First-principles data

According to SCAN, Cd₂PbSe₂Te in #156 has a formation energy of -0.49 eV per atom. At the r2SCAN level, Al₂Sc₂YN₅ in #160 shows a formation energy of -1.72 eV per atom. According to r2SCAN, TlCr in #227 has a formation energy of 0.49 eV per atom. According to r²SCAN-L, In₂PdNi₂ in #156 has a formation energy of -0.20 eV per atom. At the r2SCAN level, YSc2SiC in P4/mmm shows a formation energy of -0.74 eV per atom. At the r2SCAN level, Cd3Mg3S4Se2 in C2/m shows a formation energy of -1.12 eV per atom. At the LDA level, ScRb₂SbS₄ in #10 shows a formation energy of -1.36 eV per atom. According to HSE06, Ni₇Mo in #225 (remark: doubtful: it includes the strain energy of another functional's geometry) has a formation energy of 0.20 eV per atom. At the optB88-vdW level, Sc₄SiGeS₂ in #10 (remark: doubtful: it includes the strain energy of another functional's geometry) shows a formation energy of -1.45 eV per atom. According to PBEsol, Al₃In₂P₄Sb in #8 has a formation energy of -0.33 eV per atom. At the vdW-DF2 level, AlB₇P₆As₂ in #156 (remark: doubtful: it includes the strain energy of another functional's geometry) shows a formation energy of -0.17 eV per atom. According to PBEsol, LaCuP in P63/mmc has a formation energy of -1.05 eV per atom. According to PET-MAD-S 1.6 (machine-learned potential), AlGa₆N₆Sb in #160 has a formation energy of -0.64 eV per atom. At the r2SCAN level, TaWNbC3 in P3m1 shows a formation energy of -0.40 eV per atom. At the HSE06 level, InAcOTe₂ in #129 shows a formation energy of -1.72 eV per atom. At the PBEsol level, SnRbCsF₆ in #149 shows a formation energy of -2.75 eV per atom. According to vdW-DF2, CaCdO2 in P4/mmm has a formation energy of -2.34 eV per atom. According to PBEsol, Al₂Pt₂TaGe in #139 has a formation energy of -0.53 eV per atom. At the r²SCAN+rVV10 level, InGeS₃ in #162 shows a formation energy of -0.62 eV per atom. At the MACE-MPA-0 (machine-learned potential) level, GeTe₂ in #14 (remark: doubtful: it includes the strain energy of another functional's geometry) shows a formation energy of -0.03 eV per atom. At the HSE06 level, Si₃CGe₂ in #115 (remark: doubtful: it includes the strain energy of another functional's geometry) shows a formation energy of 0.31 eV per atom. At the PET-OMAD-S (machine-learned potential) level, AlCuV in #129 shows a formation energy of -0.19 eV per atom. According to PET-OMat-S (machine-learned potential), RuGe2 in Cmce has a formation energy of -0.12 eV per atom. At the RPA@r²SCAN level, Ti₃SbO₂ in #164 shows a formation energy of -1.68 eV per atom. According to vdW-DF-cx, In₃B₃N₄As₂ in #38 (remark: doubtful: it includes the strain energy of another functional's geometry) has a formation energy of 0.05 eV per atom. At the RPA@r²SCAN level, ZnB₂GeN₄ in #121 (remark: doubtful: it includes the strain energy of another functional's geometry) shows a formation energy of -0.44 eV per atom. At the PBEsol level, Ga₅InB₂As₈ in #160 shows a formation energy of -0.05 eV per atom. According to HSE06, Cu₂Au₃ in #166 has a formation energy of 0.02 eV per atom. According to PBEsol, Ge₄SSe₂Te in #119 has a formation energy of -0.16 eV per atom. According to HSE06, Al₃Ti₅ in #65 has a formation energy of -0.32 eV per atom. At the LDA level, Sb₂Te₃ in #167 (remark: doubtful: it includes the strain energy of another functional's geometry) shows a formation energy of 0.03 eV per atom. As measured, Sb2Te3 (rhombohedral, R-3m) has a formation enthalpy of -56.5 kJ/mol (298 K). According to LDA, Ni₂MnMgN in #123 (remark: doubtful: it includes the strain energy of another functional's geometry) has a formation energy of -0.31 eV per atom.